Task: estimate the PET-OMAD-S (machine-learned potential) result for BaMg6Au4 (P-6m2).
Answer: mean atomic volume 21.3 Å³/atom